First-principles data

Crystal	Symmetry	System	Theory	Remark	Result	observed
orthorhombic ZrRhSi	Pnma	(210) facet	r2SCAN	-	work function 4.38 eV	-
MgB4	Pnma	-	r2SCAN+rVV10	-	calculated density 2.53 g/cm³; formation energy ΔE_cp relative to the most competing phases -3 meV per atom; cohesive energy 5.58 eV atom⁻¹	density 2.495 g/cm³ (pycnometry)
ThCo2Ni3	P6/mmm	-	r2SCAN	-	calculated electronic band gap 0.00 eV	-
trigonal Sc15MoC8	P3m1	-	r2SCAN	-	calculated density 3.43 g/cm³; formation energy ΔE_cp relative to the most competing phases 51 meV per atom; cohesive energy 5.80 eV atom⁻¹; total density of states (TDOS) at E_F 0.33 per eV per atom	-
cubic Ca3NF3	Pm-3m	-	r2SCAN+rVV10	-	calculated electronic band gap 2.53 eV	-
monoclinic ZrTiTe3	P2_1/m	-	r2SCAN+rVV10	the magnetic order is undecided	highest magnetic moment on any atom 0.81 Bohr magnetons; magnetization 0.00 T; abs(P(E_F)) 0.00 %; energy of the lowest non-ferromagnetic order relative to the ferromagnetic state -3 meV per magnetic atom	-
ThCoSi3	I4mm	(110) surface, no spin	r2SCAN	-	E_surf 1.53 J/m^2	-
tetragonal Sr5Bi3O	I4/mcm	-	r2SCAN	-	volume per atom 33.7 Å³ per atom	-
monoclinic Hf15VO32	Cm	-	r2SCAN	-	calculated density 11.30 g/cm³; formation energy ΔE_cp relative to the most competing phases 136 meV per atom; cohesive energy 7.57 eV atom⁻¹	-
triclinic BiCoO(AsO4)	P-1	-	r2SCAN+rVV10, with faces that a learned potential relaxed and DFT didn't	-	E_f (5 nm NP, from slabs relaxed by MLIP, not DFT) -1.326 eV atom⁻¹	-
rhombohedral ZnAlAsSe	R3m	neutral Se vacancy, Se-rich conditions	r2SCANh	-	E_form 4.26 eV	-
rhombohedral MgPtO3	R3c	-	r2SCAN	-	net magnetization 0.00 μ_B/atom	-